Computed values

[r2SCAN meta-GGA] As4 Si1 Sn1 Zn2 (space group I-4, No. 82), at 300 K: frequency below which heat is carried (50%) = 44 cm-1, frequency below which heat is carried (90%) = 95 cm-1
[r2SCAN with spin–orbit coupling] Fe2P-type BaI2, conduction-band electrons: Seebeck coefficient at 600 K (doping 1e+18 per cm³) = -505 μV/K, Seebeck coefficient at 600 K (doping 1e+19 per cm³) = -309 μV/K, Seebeck coefficient at 600 K (doping 1e+20 per cm³) = -132 μV/K